DFT results

Within r2SCAN+D3(BJ), Cs2HfCl4Br2 (C2/m, No. 12) is found to have an average volume per atom of 31.9 Å3/atom.